gas-phase dissociative electron attachment e⁻ + SiEt(OMe)2 → SiEt(OMe) + OCH3⁻ by PBE0-D3(BJ)//ωB97X-D3(BJ) (remark: not checked against measurements) => 0 K thermochemical threshold energy 1.94 eV
single tungsten adatom on a pseudomorphic molybdenum monolayer on tungsten (110) by r2SCAN+rVV10 (remark: not checked against measurements; the added element's arrangement is assumed) => adatom migration barrier for hopping in the most favourable direction 0.750 eV